{"compound": "amorphous multicomponent oxide with In, Ga and Zn cations in a mole ratio of 3:2:1", "system": "O atom (bonded to 2 In and 1 Ga; 2.43 Å from the defect) at an O vacancy holding two H (charge 0; as two H on metals; the missing O was bonded to 2 In and 2 Ga; nearest metals Ga at 1.6 Å, Ga at 1.9 Å, In at 2.9 Å, In at 3.4 Å and In at 3.5 Å)", "method": "r2SCAN", "remark": "such values missed their lab check; a learned potential made the glass; includes a lasting rearrangement of the glass", "C_Q (e²qQ/h) of ¹⁷O [MHz]": 5.86, "electric-field-gradient (EFG) asymmetry η": 0.20}
{"compound": "amorphous multicomponent oxide with In, Ga and Zn cations in a mole ratio of 5:1:3", "system": "O atom (bonded to 2 In and 2 Zn; 2.88 Å from the defect) at an O vacancy with one H 3.8 Å away (charge -1; as H on metal; the missing O was bonded to 1 Ga and 2 Zn; the metals nearest to the vacant site are In at 1.6 Å, In at 1.8 Å, Zn at 1.9 Å, Zn at 3.5 Å and In at 3.6 Å)", "method": "r2SCAN", "remark": "such values missed their lab check; a learned potential made the glass; it may ionize in a larger cell; metals trap two of the electrons, and in HSE06 such forms are almost never as stable as charge +1", "C_Q (e²qQ/h) of ¹⁷O [MHz]": 1.92, "electric-field-gradient (EFG) asymmetry η": 0.30}